Computed values

compound & case & method & remark & result \\
\hline
the reaction Mo(C6H6)2* + O* → Mo(C6H6)* + cyclo[CH(O)CHCHCHCHCH]* on Mo(321) & - & harmonic transition-state theory on optB88-vdW//rev-vdW-DF2 & the same calculation in rev-vdW-DF2 missed its lab check on barriers; a much lower path may exist; only an estimate, as no saddle converged & base-10 logarithm of the per-site forward rate constant in s⁻¹ at 200 °C and unit coverages -7.5; base-10 logarithm of the per-site forward rate constant in s⁻¹ at 300 °C and unit coverages -3.9; base-10 logarithm of the per-site forward rate constant in s⁻¹ at 400 °C and unit coverages -1.3; log10 of the reverse reaction rate per site in s⁻¹ at unit coverages and 300 °C 0.8 \\
the reaction CH2NH* → CH2* + NH* on Ru(10-15) & - & harmonic transition-state theory on RPBE//rev-vdW-DF2 & - & log10(kf/s⁻¹) at 200 °C -1.2; log10(kf/s⁻¹) at 300 °C 1.3; log10(kf/s⁻¹) at 400 °C 3.1; log10 of the reverse reaction rate per site in s⁻¹ at unit coverages and 300 °C -1.5; log₁₀ of the surface reaction probability per collision from the gas phase at 300 °C -2.3 \\
the reaction Rh(CH3C(O)CHC(CH2)O)* → Rh* + CH3C(O)CHC(CH2)O* on Rh(111) & - & harmonic transition-state theory on r2SCAN+rVV10//rev-vdW-DF2 & the same calculation in rev-vdW-DF2 missed its lab check on barriers; the slab's lower magnetic state isn't used & log10(kf/s⁻¹) at 200 °C 5.6; log10(kf/s⁻¹) at 300 °C 6.9; log10(kf/s⁻¹) at 400 °C 7.8; log10 of the reverse reaction rate per site in s⁻¹ at unit coverages and 300 °C 10.1 \\
reaction HiPr-amd* → iPr-amd* + H* on Al/Ni-terminated NiAl(110) & HiPr-amd: N,N'-diisopropylacetamidine, iPr-amd: N,N'-diisopropylacetamidinate & harmonic transition-state theory on optB88-vdW//rev-vdW-DF2 & the same calculation in rev-vdW-DF2 missed its lab check on barriers & log10(kf/s⁻¹) at 200 °C 7.0; log10(kf/s⁻¹) at 300 °C 7.9; log10(kf/s⁻¹) at 400 °C 8.6; log10 of the reverse reaction rate per site in s⁻¹ at unit coverages and 300 °C 5.7; log₁₀ of the surface reaction probability per collision from the gas phase at 300 °C 0.0 \\
the reaction CH3OH* → CH2OH* + H* on Si-terminated hexagonal MoSi2(10-11) & - & harmonic transition-state theory on RPBE//rev-vdW-DF2 & - & log10(kf/s⁻¹) at 200 °C -3.5; log10(kf/s⁻¹) at 300 °C -0.8; log10(kf/s⁻¹) at 400 °C 1.0; log₁₀ of the surface reaction probability per collision from the gas phase at 300 °C -17.4 \\
the reaction chain-C6* → CCCCC* + C* on Ir(211) & chain-C6: a chain of bare carbon atoms & harmonic transition-state theory on r2SCAN+rVV10//rev-vdW-DF2 & the same calculation in rev-vdW-DF2 missed its lab check on barriers; a much lower path may exist & log10(kf/s⁻¹) at 200 °C -1.2; log10(kf/s⁻¹) at 300 °C 1.5; log10(kf/s⁻¹) at 400 °C 3.4; log10 of the reverse reaction rate per site in s⁻¹ at unit coverages and 300 °C -2.1 \\
surface reaction cyclo[C(CH)CCHCHCH](ads) → cyclo[C(C)CCHCHCH](ads) + H(ads) on Al3Sc(111) with mixed Al/Sc termination & - & harmonic transition-state theory on r2SCAN+rVV10//rev-vdW-DF2 & the same calculation in rev-vdW-DF2 missed its lab check on barriers & log10(kf/s⁻¹) at 200 °C -0.4; log10(kf/s⁻¹) at 300 °C 2.0; log10(kf/s⁻¹) at 400 °C 3.7; log10 of the reverse reaction rate per site in s⁻¹ at unit coverages and 300 °C 6.1 \\
the reaction Ti(CH3CH(CH2)CH3)(N(CH3)2)2Cl* → Ti(CH3C(CH2)CH3)(N(CH3)2)2Cl* + H* on Al-terminated γ-TiAl(110) & - & harmonic transition-state theory on rev-vdW-DF2 & this method missed its lab check on barriers; further bonds break past the saddle & log10(kf/s⁻¹) at 200 °C 1.7; log10(kf/s⁻¹) at 300 °C 3.8; log10(kf/s⁻¹) at 400 °C 5.2; log10 of the reverse reaction rate per site in s⁻¹ at unit coverages and 300 °C 3.5 \\
cyclo[CH(SiCl3)CHCHCHCH]* dissociation to (Cp)* and SiCl3* over Si-terminated C49 TiSi2(021) (indexed with a < c < b) & - & harmonic transition-state theory on r2SCAN+rVV10//rev-vdW-DF2 & the same calculation in rev-vdW-DF2 missed its lab check on barriers; a much lower path may exist; DFT didn't follow the whole path & log10(kf/s⁻¹) at 200 °C -2.1; log10(kf/s⁻¹) at 300 °C 0.7; log10(kf/s⁻¹) at 400 °C 2.6; log10 of the reverse reaction rate per site in s⁻¹ at unit coverages and 300 °C -2.1; log₁₀ of the surface reaction probability per collision from the gas phase at 300 °C -7.0 \\
surface decomposition of AlHF2* to AlHF* + F* on the Al termination of Al3Ti(110) & - & harmonic transition-state theory on r2SCAN+rVV10//rev-vdW-DF2 & the same calculation in rev-vdW-DF2 missed its lab check on barriers & log10(kf/s⁻¹) at 200 °C 5.7; log10(kf/s⁻¹) at 300 °C 7.0; log10(kf/s⁻¹) at 400 °C 8.0; log10 of the reverse reaction rate per site in s⁻¹ at unit coverages and 300 °C 11.1; log₁₀ of the surface reaction probability per collision from the gas phase at 300 °C 0.0 \\
CH3C(CH3)(O)N(a) → CH3C(CH3)N(a) + O(a) on the Cu(111) facet & - & harmonic transition-state theory on rev-vdW-DF2 & this method missed its lab check on barriers & log10(kf/s⁻¹) at 200 °C 11.4; log10(kf/s⁻¹) at 300 °C 11.7; log10(kf/s⁻¹) at 400 °C 12.0; log10 of the reverse reaction rate per site in s⁻¹ at unit coverages and 300 °C 4.7 \\
the reaction Ir(acac)(CO)2* → Ir(acac)(CO)* + CO* on Si-terminated IrSi(011) (axes b < a < c) precovered with 6.4 Cl per nm² & 1.57 nm² cell, acac: acetylacetonate & harmonic transition-state theory on RPBE//rev-vdW-DF2 & the surface itself rearranges; the layer rearranges into a higher form than its reference, and a lower one may exist; may be too fast, as any rise to the separated fragments isn't counted; the reactant is unbound in this method, so this means little & log10(kf/s⁻¹) at 200 °C 9.5; log10(kf/s⁻¹) at 300 °C 10.1; log10(kf/s⁻¹) at 400 °C 10.5 \\